Relaxed structures from a DFT study of these cases:
- tricarbonyl(trimethylenemethane)ruthenium adsorbed on a full inhibitor layer of thiophene (bound by thiophene → C4H3S* + ½ H2; 4.7 per nm²) on bare Cu(111)
- the reaction [C4H3S]* + Ru(tmm)(CO)3 → [C4H3S]Ru(tmm)(CO)2* + CO (Ru(tmm)(CO)3 = tricarbonyl(trimethylenemethane)ruthenium) at a full inhibitor layer of thiophene (bound by thiophene → C4H3S* + ½ H2; 4.7 per nm²) on bare Cu(111)
- tricarbonyl(trimethylenemethane)ruthenium adsorbed on a full inhibitor layer of thiophene (bound by thiophene → C4H3S* + ½ H2; 4.7 per nm²), less one molecule per cell, on bare Cu(111)
- the reaction [C4H3S]* + Ru(tmm)(CO)3 → [C4H3S]Ru(tmm)(CO)2* + CO (Ru(tmm)(CO)3 = tricarbonyl(trimethylenemethane)ruthenium) at a full inhibitor layer of thiophene (bound by thiophene → C4H3S* + ½ H2; 4.7 per nm²), less one molecule per cell, on bare Cu(111)
- the reaction Ru(tmm)(CO)3 → Ru(tmm)(CO)2* + CO* (Ru(tmm)(CO)3 = tricarbonyl(trimethylenemethane)ruthenium) at a full inhibitor layer of thiophene (bound by thiophene → C4H3S* + ½ H2; 4.7 per nm²), less one molecule per cell, on bare Cu(111)

They can include metastable forms and reference structures, such as a clean host or a free molecule. Learned potentials proposed many of the starting structures, and made any amorphous part.

A slab (C35Cu108H27O3RuS7), relaxed in r2SCAN+rVV10 with the first 54 atoms held:
181
Lattice="13.0813 0 0 -6.5407 11.3288 0 0 0 30" pbc="T T F"
Cu 2.907 0 6
Cu 7.267 0 6
Cu 11.628 0 6
Cu 0.727 1.259 6
Cu 5.087 1.259 6
Cu 9.448 1.259 6
Cu -1.454 2.518 6
Cu 2.907 2.518 6
Cu 7.267 2.518 6
Cu 0.727 3.776 6
Cu 5.087 3.776 6
Cu 9.448 3.776 6
Cu -1.454 5.035 6
Cu 2.907 5.035 6
Cu 7.267 5.035 6
Cu -3.634 6.294 6
Cu 0.727 6.294 6
Cu 5.087 6.294 6
Cu -1.454 7.553 6
Cu 2.907 7.553 6
Cu 7.267 7.553 6
Cu -3.634 8.811 6
Cu 0.727 8.811 6
Cu 5.087 8.811 6
Cu -5.814 10.07 6
Cu -1.453 10.07 6
Cu 2.907 10.07 6
Cu 1.454 0 8.056
Cu 5.814 0 8.056
Cu 10.174 0 8.056
Cu -0.727 1.259 8.056
Cu 3.634 1.259 8.056
Cu 7.994 1.259 8.056
Cu 1.454 2.518 8.056
Cu 5.814 2.518 8.056
Cu 10.174 2.518 8.056
Cu -0.727 3.776 8.056
Cu 3.634 3.776 8.056
Cu 7.994 3.776 8.056
Cu -2.907 5.035 8.056
Cu 1.454 5.035 8.056
Cu 5.814 5.035 8.056
Cu -0.727 6.294 8.056
Cu 3.634 6.294 8.056
Cu 7.994 6.294 8.056
Cu -2.907 7.553 8.056
Cu 1.454 7.553 8.056
Cu 5.814 7.553 8.056
Cu -5.087 8.811 8.056
Cu -0.727 8.811 8.056
Cu 3.634 8.811 8.056
Cu -2.907 10.07 8.056
Cu 1.454 10.07 8.056
Cu 5.814 10.07 8.056
Cu 2.166 1.236 10.082
Cu 6.527 1.246 10.076
Cu 10.891 1.283 10.128
Cu -0.016 2.485 10.111
Cu 4.359 2.497 10.067
Cu 8.726 2.477 10.125
Cu -2.177 3.773 10.086
Cu 2.173 3.775 10.054
Cu 6.52 3.756 10.086
Cu 4.392 5.032 10.143
Cu 8.718 5.024 10.067
Cu -0.012 5.052 10.127
Cu -2.173 6.275 10.131
Cu 2.173 6.293 10.074
Cu 6.538 6.297 10.078
Cu -0.016 7.53 10.121
Cu 4.338 7.525 10.144
Cu 8.694 7.566 10.13
Cu -2.193 8.794 10.081
Cu 2.202 8.806 10.131
Cu 6.537 8.809 10.115
Cu -0.02 10.046 10.073
Cu -4.354 10.051 10.145
Cu 4.342 10.054 10.099
Cu 2.183 11.314 10.079
Cu 6.54 11.316 10.093
Cu 4.336 0.005 10.184
Cu 2.892 2.538 12.026
Cu 0.76 3.767 12.044
Cu 0.671 11.3 12.043
Cu 11.627 0.005 12.058
Cu 7.291 2.477 12.104
Cu 9.414 3.761 12.093
Cu 2.922 5.009 12.059
Cu 7.267 4.983 12.055
Cu 9.407 6.243 12.068
Cu 0.708 8.82 12.067
Cu 5.041 8.84 12.12
Cu -1.453 10.04 12.138
Cu 2.891 0.051 12.222
Cu 9.431 1.207 12.237
Cu 0.695 1.251 12.18
Cu 5.11 1.286 12.222
Cu -1.446 2.537 12.226
Cu 5.041 3.727 12.191
Cu -1.474 5 12.226
Cu 0.754 6.28 12.225
Cu 5.143 6.252 12.224
Cu -1.444 7.532 12.182
Cu 2.875 7.519 12.228
Cu 7.242 7.543 12.199
Cu -3.621 8.781 12.203
Cu 7.225 10.05 12.161
Cu 2.866 10.084 12.23
C 1.769 0.319 13.827
C -2.461 8.689 13.818
C 5.282 2.598 13.871
C -1.57 3.649 13.892
C 1.861 6.722 13.879
C 6.062 7.025 13.855
C 2.771 11.287 13.881
H 1.56 2.441 14.334
H -1.91 10.718 14.434
H 0.353 4.447 14.538
H 7.898 6.053 14.529
H 4.845 11.193 14.528
C 1.284 1.416 14.56
S 6.642 3.427 14.578
H 0.87 8.537 14.567
S -2.387 7.165 14.676
S 4.912 8.037 14.688
C -1.935 9.661 14.682
S -5.326 10.206 14.655
S 7.816 0.068 14.778
H 3.65 1.478 14.772
S 10.018 3.388 14.759
C -0.662 4.185 14.805
S 2.693 5.447 14.752
C 7.055 6.685 14.779
C 1.42 7.64 14.833
C 3.802 11.245 14.821
C 4.553 2.049 14.927
C 0.503 1.091 15.695
C -1.491 9.179 15.93
C -6.17 11.072 15.869
C -1.156 4.373 16.114
C 6.874 7.215 16.075
C -1.681 7.83 16.083
C 5.08 2.297 16.212
C 6.23 3.045 16.191
C 10.612 3.993 16.244
C 1.74 7.326 16.17
C 5.736 7.975 16.185
C 3.398 11.292 16.169
C 8.573 0.046 16.307
H 0.06 1.832 16.349
C 2.433 6.147 16.289
H 6.384 10.546 16.649
H -1.05 9.809 16.693
H -0.552 4.761 16.926
H 7.551 7.022 16.899
H -1.428 7.207 16.927
H 6.815 3.406 17.024
H 1.471 7.951 17.013
H 4.08 11.287 17.01
H 4.599 1.967 17.125
H 9.997 4.003 17.133
H 5.325 8.449 17.066
H 7.996 0.11 17.218
H 2.806 5.671 17.184
H -3.138 11.167 17.217
H -4.279 9.809 17.659
C -3.61 10.589 18.002
O 2.045 3.149 18.111
C 2.058 2.168 18.701
H 4.872 0.831 18.979
O 5.733 11.069 19.19
C -2.955 10.435 19.261
C 0.277 0.061 19.379
C 4.335 0.239 19.709
Ru 2.105 0.514 19.662
H -4.418 9.005 19.983
C -3.741 9.799 20.274
H 4.75 0.227 20.709
H -3.352 9.749 21.283
C 1.912 1.251 21.42
O 1.832 1.673 22.48

A slab (C35Cu108H27O3RuS7), relaxed in r2SCAN+rVV10 with the first 54 atoms held:
181
Lattice="13.0813 0 0 -6.5407 11.3288 0 0 0 30" pbc="T T F"
Cu 2.907 0 6
Cu 7.267 0 6
Cu 11.628 0 6
Cu 0.727 1.259 6
Cu 5.087 1.259 6
Cu 9.448 1.259 6
Cu -1.454 2.518 6
Cu 2.907 2.518 6
Cu 7.267 2.518 6
Cu 0.727 3.776 6
Cu 5.087 3.776 6
Cu 9.448 3.776 6
Cu -1.454 5.035 6
Cu 2.907 5.035 6
Cu 7.267 5.035 6
Cu -3.634 6.294 6
Cu 0.727 6.294 6
Cu 5.087 6.294 6
Cu -1.454 7.553 6
Cu 2.907 7.553 6
Cu 7.267 7.553 6
Cu -3.634 8.811 6
Cu 0.727 8.811 6
Cu 5.087 8.811 6
Cu -5.814 10.07 6
Cu -1.453 10.07 6
Cu 2.907 10.07 6
Cu 1.454 0 8.056
Cu 5.814 0 8.056
Cu 10.174 0 8.056
Cu -0.727 1.259 8.056
Cu 3.634 1.259 8.056
Cu 7.994 1.259 8.056
Cu 1.454 2.518 8.056
Cu 5.814 2.518 8.056
Cu 10.174 2.518 8.056
Cu -0.727 3.776 8.056
Cu 3.634 3.776 8.056
Cu 7.994 3.776 8.056
Cu -2.907 5.035 8.056
Cu 1.454 5.035 8.056
Cu 5.814 5.035 8.056
Cu -0.727 6.294 8.056
Cu 3.634 6.294 8.056
Cu 7.994 6.294 8.056
Cu -2.907 7.553 8.056
Cu 1.454 7.553 8.056
Cu 5.814 7.553 8.056
Cu -5.087 8.811 8.056
Cu -0.727 8.811 8.056
Cu 3.634 8.811 8.056
Cu -2.907 10.07 8.056
Cu 1.454 10.07 8.056
Cu 5.814 10.07 8.056
Cu 2.158 1.234 10.071
Cu 6.534 1.257 10.097
Cu 10.913 1.277 10.134
Cu -0.012 2.479 10.119
Cu 4.361 2.5 10.083
Cu 8.724 2.48 10.123
Cu -2.172 3.769 10.08
Cu 2.169 3.768 10.058
Cu 6.518 3.752 10.097
Cu -0.01 5.048 10.121
Cu 8.718 5.034 10.057
Cu -2.169 6.276 10.131
Cu 2.174 6.285 10.074
Cu 6.529 6.299 10.081
Cu -0.019 7.53 10.118
Cu 4.334 7.525 10.144
Cu 8.697 7.566 10.132
Cu -2.193 8.8 10.072
Cu 2.2 8.797 10.104
Cu 6.534 8.798 10.102
Cu -4.348 10.048 10.143
Cu -0.011 10.056 10.061
Cu 4.362 10.055 10.106
Cu 2.195 11.318 10.091
Cu 6.511 11.317 10.123
Cu 4.325 0.014 10.159
Cu 4.389 5.028 10.157
Cu 2.88 2.516 12.028
Cu 7.27 5.008 12.031
Cu 0.714 8.842 12.05
Cu 7.316 2.492 12.149
Cu 0.755 3.76 12.057
Cu 9.427 3.799 12.054
Cu 2.895 4.986 12.07
Cu 9.414 6.262 12.073
Cu 5.072 8.807 12.132
Cu 2.908 10.019 12.149
Cu 7.23 10.035 12.111
Cu -1.446 10.085 12.079
Cu 0.717 11.309 12.059
Cu 2.869 0.041 12.221
Cu 0.703 1.222 12.199
Cu 5.109 1.252 12.203
Cu 9.473 1.265 12.204
Cu -1.421 2.589 12.228
Cu 5.024 3.735 12.229
Cu -1.463 5.037 12.23
Cu 5.118 6.249 12.234
Cu 0.739 6.282 12.201
Cu 2.856 7.509 12.221
Cu 7.256 7.546 12.209
Cu -1.451 7.589 12.184
Cu -3.602 8.791 12.243
Cu 5.046 11.319 12.191
C 10.074 0.277 13.824
C 1.746 0.478 13.856
C 5.405 2.704 13.865
C -1.45 3.782 13.897
C 1.872 6.775 13.862
C 5.956 7.052 13.853
C -2.364 8.452 13.856
H -1.728 10.465 14.427
H 1.918 2.562 14.484
S 6.996 3.145 14.45
H 7.763 5.984 14.462
S 2.25 10.642 14.539
H 3.963 1.249 14.618
H 0.543 4.316 14.595
H 0.413 8.243 14.551
H 11.925 1.07 14.669
C 4.947 1.685 14.707
S 2.814 5.577 14.728
C 7 6.71 14.719
S 4.943 8.199 14.701
C -1.945 9.451 14.745
S -5.197 10.357 14.738
C 11.036 0.467 14.819
C 1.678 1.542 14.765
S 10.123 3.606 14.751
S -2.609 7.012 14.8
C 1.104 7.45 14.815
C -0.489 4.118 14.855
C 5.852 1.291 15.728
C 7.029 1.981 15.711
C 6.975 7.358 15.975
C 1.326 1.185 16.085
C 1.28 7.021 16.146
C 5.904 8.203 16.116
C -1.856 9.055 16.094
C 3.012 10.507 16.067
C 4.2 11.194 16.061
C -0.959 4.217 16.179
C -5.433 11.166 16.225
C 10.775 3.969 16.284
C 2.182 5.994 16.258
C -2.191 7.736 16.283
H 7.881 1.884 16.37
H 5.63 0.519 16.453
H 5.314 5.311 16.744
H 7.726 7.202 16.74
H 4.467 3.677 16.773
H 1.244 1.895 16.899
H -1.555 9.711 16.901
H 2.554 9.958 16.876
H 4.845 11.28 16.927
H -0.325 4.461 17.023
H 0.756 7.452 16.989
H 5.618 8.791 16.974
H 2.523 5.493 17.15
H -5.682 10.62 17.122
H 10.162 3.959 17.174
H -2.183 7.166 17.201
C 5.086 4.402 17.29
C 6.015 3.931 18.268
H 6.955 5.871 18.492
H 4.94 2.076 18.581
C 6.696 4.952 19.002
C 5.561 2.826 19.055
O 3.834 7.727 19.063
O 1.685 3.605 19.208
C 4.07 6.617 19.219
C 2.733 4.059 19.315
Ru 4.504 4.764 19.431
H 7.328 4.666 19.834
H 6.169 2.49 19.886
C 4.64 4.757 21.343
O 4.754 4.733 22.481

A slab (C28Cu108H21S7), relaxed in r2SCAN+rVV10 with the first 54 atoms held:
164
Lattice="13.0813 0 0 -6.5407 11.3288 0 0 0 25" pbc="T T F"
Cu 2.907 0 6
Cu 7.267 0 6
Cu 11.628 0 6
Cu 0.727 1.259 6
Cu 5.087 1.259 6
Cu 9.448 1.259 6
Cu -1.454 2.518 6
Cu 2.907 2.518 6
Cu 7.267 2.518 6
Cu 0.727 3.776 6
Cu 5.087 3.776 6
Cu 9.448 3.776 6
Cu -1.454 5.035 6
Cu 2.907 5.035 6
Cu 7.267 5.035 6
Cu -3.634 6.294 6
Cu 0.727 6.294 6
Cu 5.087 6.294 6
Cu -1.454 7.553 6
Cu 2.907 7.553 6
Cu 7.267 7.553 6
Cu -3.634 8.811 6
Cu 0.727 8.811 6
Cu 5.087 8.811 6
Cu -5.814 10.07 6
Cu -1.453 10.07 6
Cu 2.907 10.07 6
Cu 1.454 0 8.056
Cu 5.814 0 8.056
Cu 10.174 0 8.056
Cu -0.727 1.259 8.056
Cu 3.634 1.259 8.056
Cu 7.994 1.259 8.056
Cu 1.454 2.518 8.056
Cu 5.814 2.518 8.056
Cu 10.174 2.518 8.056
Cu -0.727 3.776 8.056
Cu 3.634 3.776 8.056
Cu 7.994 3.776 8.056
Cu -2.907 5.035 8.056
Cu 1.454 5.035 8.056
Cu 5.814 5.035 8.056
Cu -0.727 6.294 8.056
Cu 3.634 6.294 8.056
Cu 7.994 6.294 8.056
Cu -2.907 7.553 8.056
Cu 1.454 7.553 8.056
Cu 5.814 7.553 8.056
Cu -5.087 8.811 8.056
Cu -0.727 8.811 8.056
Cu 3.634 8.811 8.056
Cu -2.907 10.07 8.056
Cu 1.454 10.07 8.056
Cu 5.814 10.07 8.056
Cu 2.158 1.233 10.073
Cu 6.533 1.256 10.093
Cu 10.914 1.28 10.13
Cu -0.011 2.479 10.12
Cu 4.36 2.501 10.078
Cu 8.723 2.483 10.12
Cu -2.171 3.77 10.082
Cu 2.169 3.769 10.057
Cu 6.521 3.753 10.096
Cu -0.009 5.048 10.122
Cu 8.719 5.036 10.057
Cu -2.17 6.277 10.133
Cu 2.174 6.286 10.075
Cu 6.529 6.299 10.08
Cu -0.018 7.528 10.123
Cu 4.333 7.526 10.139
Cu 8.697 7.567 10.135
Cu -2.192 8.799 10.071
Cu 2.2 8.795 10.109
Cu 6.537 8.801 10.1
Cu -4.349 10.047 10.142
Cu -0.01 10.055 10.06
Cu 4.36 10.057 10.103
Cu 2.194 11.319 10.089
Cu 6.511 11.316 10.122
Cu 4.325 0.015 10.159
Cu 4.388 5.029 10.154
Cu 2.881 2.516 12.025
Cu 7.271 5.007 12.034
Cu 7.315 2.482 12.15
Cu 0.757 3.755 12.059
Cu 9.425 3.8 12.055
Cu 2.896 4.987 12.07
Cu 9.414 6.263 12.077
Cu 0.715 8.837 12.053
Cu 5.072 8.812 12.119
Cu 7.23 10.039 12.118
Cu -1.446 10.085 12.075
Cu 0.712 11.308 12.057
Cu 2.871 0.037 12.224
Cu 0.7 1.218 12.2
Cu 5.105 1.26 12.202
Cu 9.474 1.27 12.19
Cu -1.418 2.591 12.232
Cu 5.032 3.735 12.216
Cu -1.461 5.039 12.229
Cu 0.749 6.279 12.213
Cu 5.12 6.254 12.225
Cu 2.859 7.506 12.228
Cu 7.253 7.546 12.212
Cu -1.445 7.585 12.19
Cu -3.596 8.79 12.239
Cu 2.903 10.021 12.15
Cu 5.039 11.321 12.183
C 10.041 0.277 13.814
C 5.954 7.084 13.843
C 1.73 0.386 13.856
C 5.399 2.692 13.853
C -1.437 3.789 13.9
C 1.917 6.716 13.879
C -2.343 8.495 13.85
H -1.607 10.488 14.395
H 1.798 2.479 14.478
S 6.973 3.14 14.474
H 7.683 5.936 14.517
S 2.17 10.71 14.532
H 0.551 4.342 14.602
H 0.462 8.172 14.598
H 11.914 1.009 14.663
H 3.875 1.353 14.65
S 10.131 3.618 14.748
S 2.892 5.528 14.725
S 4.916 8.22 14.674
C -1.864 9.483 14.722
S -5.187 10.255 14.736
C 11.001 0.444 14.815
C 1.586 1.452 14.755
C 4.859 1.781 14.763
C 6.919 6.663 14.764
S -2.647 7.08 14.816
C 1.166 7.385 14.848
C -0.483 4.144 14.857
C 6.892 2.116 15.849
C 5.687 1.471 15.871
C 6.811 7.235 16.05
C 1.202 1.089 16.063
C -1.767 9.097 16.072
C 2.912 10.571 16.069
C 4.131 11.201 16.062
C -0.962 4.264 16.177
C 1.38 6.962 16.177
C 5.765 8.116 16.153
C -5.508 11.064 16.206
C -2.309 4.01 16.278
C 2.297 5.945 16.272
C -2.164 7.798 16.283
H 7.705 2.059 16.557
H 5.388 0.795 16.663
H 1.068 1.801 16.868
H 7.472 6.99 16.872
H -1.417 9.749 16.863
H 2.42 10.06 16.883
H 4.775 11.27 16.931
H -0.335 4.534 17.017
H 0.87 7.392 17.03
H 5.432 8.669 17.018
H -5.767 10.51 17.096
H 10.154 4.016 17.164
H 2.661 5.449 17.159
H -2.172 7.24 17.208

A slab (C35Cu108H27O3RuS7), relaxed in r2SCAN+rVV10 with the first 54 atoms held:
181
Lattice="13.0813 0 0 -6.5407 11.3288 0 0 0 30" pbc="T T F"
Cu 2.907 0 6
Cu 7.267 0 6
Cu 11.628 0 6
Cu 0.727 1.259 6
Cu 5.087 1.259 6
Cu 9.448 1.259 6
Cu -1.454 2.518 6
Cu 2.907 2.518 6
Cu 7.267 2.518 6
Cu 0.727 3.776 6
Cu 5.087 3.776 6
Cu 9.448 3.776 6
Cu -1.454 5.035 6
Cu 2.907 5.035 6
Cu 7.267 5.035 6
Cu -3.634 6.294 6
Cu 0.727 6.294 6
Cu 5.087 6.294 6
Cu -1.454 7.553 6
Cu 2.907 7.553 6
Cu 7.267 7.553 6
Cu -3.634 8.811 6
Cu 0.727 8.811 6
Cu 5.087 8.811 6
Cu -5.814 10.07 6
Cu -1.453 10.07 6
Cu 2.907 10.07 6
Cu 1.454 0 8.056
Cu 5.814 0 8.056
Cu 10.174 0 8.056
Cu -0.727 1.259 8.056
Cu 3.634 1.259 8.056
Cu 7.994 1.259 8.056
Cu 1.454 2.518 8.056
Cu 5.814 2.518 8.056
Cu 10.174 2.518 8.056
Cu -0.727 3.776 8.056
Cu 3.634 3.776 8.056
Cu 7.994 3.776 8.056
Cu -2.907 5.035 8.056
Cu 1.454 5.035 8.056
Cu 5.814 5.035 8.056
Cu -0.727 6.294 8.056
Cu 3.634 6.294 8.056
Cu 7.994 6.294 8.056
Cu -2.907 7.553 8.056
Cu 1.454 7.553 8.056
Cu 5.814 7.553 8.056
Cu -5.087 8.811 8.056
Cu -0.727 8.811 8.056
Cu 3.634 8.811 8.056
Cu -2.907 10.07 8.056
Cu 1.454 10.07 8.056
Cu 5.814 10.07 8.056
Cu 2.169 1.211 10.079
Cu 6.515 1.252 10.093
Cu 10.911 1.284 10.146
Cu -0.031 2.507 10.087
Cu 4.326 2.485 10.123
Cu 8.723 2.477 10.15
Cu 2.187 3.735 10.083
Cu 6.526 3.736 10.103
Cu 10.89 3.776 10.087
Cu 0.003 5.044 10.126
Cu 8.718 5.031 10.068
Cu -2.168 6.285 10.122
Cu 2.187 6.266 10.079
Cu 6.533 6.295 10.07
Cu -0.002 7.518 10.106
Cu 4.343 7.511 10.137
Cu 8.697 7.57 10.129
Cu -2.202 8.799 10.062
Cu 2.204 8.786 10.093
Cu 6.552 8.813 10.107
Cu -0.025 10.049 10.069
Cu -4.355 10.073 10.117
Cu 4.356 10.071 10.082
Cu -2.215 11.313 10.147
Cu 2.192 11.323 10.097
Cu 6.515 11.321 10.124
Cu 4.4 5.017 10.154
Cu 7.258 4.993 12.05
Cu 0.751 8.82 12.042
Cu 0.71 11.285 12.039
Cu 0.638 1.297 12.105
Cu 0.758 3.792 12.06
Cu 9.409 3.816 12.108
Cu 2.946 4.944 12.076
Cu 9.422 6.277 12.078
Cu -3.625 8.826 12.143
Cu 5.069 8.82 12.061
Cu -1.46 10.016 12.103
Cu 2.904 10.009 12.13
Cu 7.253 10.064 12.142
Cu 5.027 1.172 12.158
Cu 9.48 1.249 12.247
Cu 2.824 2.388 12.165
Cu 7.32 2.493 12.182
Cu -1.456 2.64 12.231
Cu 5.084 3.678 12.21
Cu -1.458 5.08 12.198
Cu 0.797 6.286 12.225
Cu 2.91 7.496 12.22
Cu 7.251 7.516 12.19
Cu -1.417 7.575 12.166
Cu 5.056 11.324 12.191
Cu 5.134 6.238 12.257
C 1.937 1.396 13.665
C 10.277 0.324 13.85
C 5.369 2.062 13.836
C -2.074 8.648 13.771
S -4.522 10.97 13.849
C -1.596 3.811 13.883
C 1.951 6.884 13.896
C 6.242 6.857 13.86
S 6.975 1.718 14.46
H 3.738 3.299 14.545
H 0.296 4.712 14.494
H 0.488 8.375 14.49
H 12.114 1.235 14.598
H 7.43 5.178 14.581
S -3.197 7.57 14.569
H -0.799 10.247 14.56
S 2.631 10.506 14.589
C 4.756 2.975 14.69
S 9.963 3.641 14.732
S 5.551 8.233 14.675
C 11.309 0.531 14.772
C -0.728 4.473 14.759
S 2.891 5.755 14.84
C 6.899 6.093 14.826
C 1.179 7.606 14.805
C -1.535 9.474 14.765
C 1.633 1.89 14.929
H 1.532 2.952 15.119
C -4.951 10.964 15.506
C 5.537 3.435 15.791
C 1.461 0.926 15.949
C 6.792 2.758 15.88
C -1.272 4.817 16.016
H -5.05 10.038 16.049
C 3.54 10.335 16.028
C 4.653 11.133 15.979
C 10.501 4.436 16.148
C 6.839 6.611 16.137
C -2.916 8.202 16.132
C -2.002 9.223 16.071
C 1.338 7.26 16.162
C 6.133 7.789 16.219
H 5.3 4.347 16.328
C 2.244 6.246 16.345
H 7.676 3.115 16.396
H -0.709 5.325 16.788
H 3.188 9.704 16.83
H 5.364 11.218 16.793
H -1.666 9.771 16.94
H 1.227 1.179 16.976
H 9.856 4.561 17.006
H 7.299 6.135 16.996
H 0.798 7.744 16.968
H -3.427 7.809 16.998
Cu 5.486 1.917 17.135
H 5.931 8.39 17.093
H 2.559 5.777 17.265
O 3.013 3.333 17.999
O 0.486 10.956 18.11
C 6.122 0.366 18.168
C 3.74 2.449 18.214
O -4.079 10.15 18.579
C -3.287 10.966 18.742
Ru 4.518 0.97 19.226
H 6.841 1.976 20.572
C 5.782 2.199 20.634
H 5.512 3.247 20.662
H -0.247 10.922 20.946
C -1.289 11.203 21.026
C 3.517 1.538 21.148
C 4.913 1.247 21.248
H 3.192 2.571 21.161
H -1.967 10.437 21.382
H 2.803 0.807 21.504

A slab (C35Cu108H27O3RuS7), relaxed in r2SCAN+rVV10 with the first 54 atoms held:
181
Lattice="13.0813 0 0 -6.5407 11.3288 0 0 0 30" pbc="T T F"
Cu 2.907 0 6
Cu 7.267 0 6
Cu 11.628 0 6
Cu 0.727 1.259 6
Cu 5.087 1.259 6
Cu 9.448 1.259 6
Cu -1.454 2.518 6
Cu 2.907 2.518 6
Cu 7.267 2.518 6
Cu 0.727 3.776 6
Cu 5.087 3.776 6
Cu 9.448 3.776 6
Cu -1.454 5.035 6
Cu 2.907 5.035 6
Cu 7.267 5.035 6
Cu -3.634 6.294 6
Cu 0.727 6.294 6
Cu 5.087 6.294 6
Cu -1.454 7.553 6
Cu 2.907 7.553 6
Cu 7.267 7.553 6
Cu -3.634 8.811 6
Cu 0.727 8.811 6
Cu 5.087 8.811 6
Cu -5.814 10.07 6
Cu -1.453 10.07 6
Cu 2.907 10.07 6
Cu 1.454 0 8.056
Cu 5.814 0 8.056
Cu 10.174 0 8.056
Cu -0.727 1.259 8.056
Cu 3.634 1.259 8.056
Cu 7.994 1.259 8.056
Cu 1.454 2.518 8.056
Cu 5.814 2.518 8.056
Cu 10.174 2.518 8.056
Cu -0.727 3.776 8.056
Cu 3.634 3.776 8.056
Cu 7.994 3.776 8.056
Cu -2.907 5.035 8.056
Cu 1.454 5.035 8.056
Cu 5.814 5.035 8.056
Cu -0.727 6.294 8.056
Cu 3.634 6.294 8.056
Cu 7.994 6.294 8.056
Cu -2.907 7.553 8.056
Cu 1.454 7.553 8.056
Cu 5.814 7.553 8.056
Cu -5.087 8.811 8.056
Cu -0.727 8.811 8.056
Cu 3.634 8.811 8.056
Cu -2.907 10.07 8.056
Cu 1.454 10.07 8.056
Cu 5.814 10.07 8.056
Cu 2.187 1.22 10.097
Cu 6.505 1.235 10.077
Cu 10.897 1.284 10.122
Cu -0.029 2.514 10.075
Cu 4.321 2.481 10.136
Cu 8.733 2.477 10.112
Cu 2.19 3.735 10.1
Cu 6.508 3.746 10.082
Cu 10.893 3.776 10.078
Cu 0.001 5.045 10.136
Cu 4.39 5.029 10.147
Cu 8.706 5.02 10.07
Cu -2.176 6.275 10.109
Cu 2.182 6.28 10.075
Cu 6.539 6.292 10.082
Cu -0.006 7.522 10.109
Cu 4.347 7.525 10.147
Cu 8.696 7.576 10.119
Cu -2.191 8.799 10.084
Cu 2.206 8.8 10.126
Cu 6.545 8.815 10.111
Cu -0.028 10.041 10.082
Cu -4.345 10.073 10.12
Cu 4.343 10.053 10.093
Cu 2.178 11.312 10.078
Cu 6.543 11.322 10.067
Cu -2.205 11.324 10.216
Cu 11.63 0.011 12.049
Cu 0.675 11.281 12.045
Cu 0.64 1.285 12.059
Cu 7.314 2.451 12.056
Cu 0.745 3.776 12.069
Cu 9.405 3.772 12.099
Cu 2.927 4.987 12.07
Cu 7.243 4.961 12.067
Cu 9.396 6.248 12.051
Cu -1.431 7.492 12.147
Cu 0.733 8.797 12.062
Cu 5.068 8.851 12.12
Cu -5.822 10.094 12.118
Cu 9.447 1.196 12.216
Cu 5.135 1.273 12.245
Cu -1.473 2.571 12.233
Cu 5.01 3.716 12.184
Cu -1.484 5.005 12.194
Cu 0.771 6.276 12.233
Cu 5.153 6.259 12.233
Cu 2.907 7.511 12.214
Cu 7.254 7.556 12.187
Cu -3.634 8.799 12.153
Cu -1.424 9.993 12.163
Cu 2.882 10.08 12.223
Cu 2.847 2.398 12.255
C 1.784 1.536 13.713
C -2.501 8.862 13.763
C 5.208 2.365 13.926
C -1.745 3.737 13.887
C 1.862 6.76 13.87
C 6.142 7.011 13.853
S -4.789 11.102 13.927
C 2.886 11.289 13.877
S 6.417 3.554 14.371
H -1.877 10.873 14.381
H 8 6.069 14.523
S -2.291 7.305 14.532
H 1.127 8.712 14.498
H 4.955 11.072 14.506
H -0.021 4.848 14.633
C -1.856 9.806 14.576
S 9.844 3.269 14.667
S 5.023 8.068 14.665
S 7.953 0.196 14.784
C 1.129 2.077 14.812
C -0.987 4.408 14.85
S 2.639 5.466 14.767
C 7.167 6.721 14.762
C 1.605 7.781 14.785
C 3.922 11.203 14.81
H 1.058 3.145 14.951
H 3.704 1.363 15.13
C 4.511 2.08 15.098
C -5.673 11.145 15.429
C 0.545 1.166 15.737
C -1.22 9.27 15.721
H 6.883 10.252 15.747
C -1.378 7.918 15.847
C 5.933 3.679 16.01
C 7.034 7.334 16.028
C -1.578 4.504 16.13
C 2.014 7.528 16.112
C 5.901 8.102 16.135
C 4.9 2.807 16.243
C 10.252 3.944 16.183
C 3.536 11.305 16.16
C 8.721 0.156 16.308
C 2.599 6.296 16.26
H -0.253 1.466 16.409
H -0.665 9.867 16.434
H -1.002 7.27 16.622
H 6.395 4.392 16.675
H 7.746 7.198 16.835
H 1.887 8.233 16.924
Cu 1.998 0.412 17.018
H 9.595 3.843 17.035
H -1.081 4.946 16.985
H 5.528 8.635 16.999
H 4.222 11.263 16.996
H 8.162 0.281 17.225
H 4.401 2.714 17.201
H 2.999 5.847 17.156
H 4.356 0.005 17.337
H -3.136 9.832 17.694
O 1.444 3.833 17.9
C -3.011 10.896 17.901
C 1.614 2.844 18.465
O 12.123 0.088 18.982
C 0.083 0.553 19.142
H 4.683 1.736 19.072
C -2.997 11.244 19.322
Ru 1.82 1.239 19.465
C 4.058 1.171 19.752
H -4.395 9.701 19.896
C -3.888 10.601 20.222
H 4.267 1.314 20.805
C 1.521 1.948 21.203
H -3.721 10.691 21.287
O 1.255 2.445 22.202
